Calculated properties

Formula	Symmetry	System	Theory	Remark	Result	expt.
Ni₃Bi₄	C2/m	-	SevenNet-l3i5 (machine-learned potential)	without LO-TO splitting	ω_max(Γ) 152 cm-1	-
VO₂(R)	-	neutral vacancy on the oxygen sublattice, 24-atom simulation cell, O-rich chemical potentials	LDA	-	E_f 4.3 eV	-
NbCrN	P4/nmm	-	vdW-DF-cx	-	density of states within about 0.2 eV of the Fermi energy 0.381 states/eV per atom	-
(110)-oriented TaTiRu₂ surface	P4/mmm	t_film = 6.6 Å	PBEsol	-	density of states within about 0.2 eV of the Fermi energy 0.786 states/eV per atom	-
Lu6AlGaO12	R-3	-	PBE	doubtful: it includes the strain energy of another functional's geometry	mixing enthalpy with respect to R3̄ Lu₃AlO₆ and R3̄ Lu₃GaO₆ -4.740 meV per atom	-
Li3Bi	P63/mmc	neutral Bi vacancy, 24-atom cell	r2SCAN	doubtful: the moment doesn't fit the electron count, so bands are partly filled on this k-mesh	total spin magnetic moment of the cell 0.852 Bohr magnetons; max. atomic spin moment m_s 0.021 Bohr magnetons	-
Nb4P4SeS3	C2	-	SevenNet-0 (machine-learned potential)	-	ΔH_f -0.8 eV atom⁻¹	-
Li₃PS₄	I4̄2m	neutral phosphorus-on-sulfur antisite, supercell of 32 atoms	AM05	-	calculated largest gap near E_F 1.857 eV; calculated occupied-unoccupied gap 0.067 eV	-
Co3Cu3Sn2	Pmm2	-	PBE	-	net magnetization 0.3 μ_B/atom	-
Mg5S4Se	R3m	-	HSE06	-	calculated minimum direct band gap 3.759 eV	-
beta-Ge₃N₄	-	-	LDA	doubtful: it includes the strain energy of another functional's geometry	ΔH_f -0.5 eV atom⁻¹	Ge3N4 (phase not stated): formation enthalpy = -15.7 kcal/mol (298 K)
(112̄0)-oriented K₄BePAs surface	R3m	t_film = 5.7 Å	LDA	doubtful: it includes the strain energy of another functional's geometry	specific surface energy 0.3 J/m²	-
TiSi₃O₈	Immm	phosphorus atom occupying an oxygen lattice site (site 2 of 3), 1 of 24 replaced	r²SCAN+rVV10	-	total spin magnetic moment of the cell 1 Bohr magnetons; max. atomic spin moment m_s 0.409 Bohr magnetons	-
ZrTi₂S₆	P3̄m1	bromine atom occupying a sulfur lattice site (site 2 of 3), 16.7% Br doping	rev-vdW-DF2	-	cell length a 3.464 Å; c-axis lattice parameter 17.55 Å; average distance from the impurity site to the 3 nearest atoms 2.757 Å; ΔV_atom/V_atom 1.377 %	-
NaAgRe₂O₈	I4̄	-	PBEsol	-	electron effective mass m* 1.38 m0	-
2H-SnS2	P-3m1	-	LDA	-	volume 22 Å³/atom	-
HfTiC₂	R3̄m	neutral nitrogen interstitial, supercell of 28 atoms	PBE	-	maximum atomic displacement in the host lattice 0.305 Å	-
GaAl₂PAs₂	P3m1	neutral aluminum-on-arsenic antisite (next to 1 Al and 3 Ga), supercell size: 24 atoms, reference: pure elements	PBE+D3(BJ)	doubtful: it includes the strain energy of another functional's geometry	E_f 2.5 eV	-
(100)-oriented TiMo₅ surface	P2/m	t_film = 8.3 Å	WC	-	density of states within about 0.2 eV of the Fermi energy 0.975 states/eV per atom	-
Sc₂TaNbO₈	P2	-	LDA	doubtful: it includes the strain energy of another functional's geometry	ΔH_f -3.5 eV atom⁻¹	-
Ta₃V	P2/m	neutral vacancy on the tantalum sublattice (14-fold site), -0.8% biaxial strain in the (001) plane (cubic {211}), 32-atom supercell	PBEsol	-	density of states within about 0.4 eV of the Fermi energy 1.329 states/eV per atom	-
K₄IrO₄	I4/m	-	HSE06	doubtful	calculated largest gap near E_F 2.288 eV	-
(001)-oriented α-PbO2-type SnO₂ surface	Pbcn	t_film = 10.6 Å	r2SCAN	doubtful: it includes the strain energy of another functional's geometry	specific surface energy 1.8 J/m²	-
(010)-oriented Sc₂TiSiO₇ surface	Cm	t_film = 4.4 Å	RPBE	-	CBM depth below vacuum 1.9 eV	-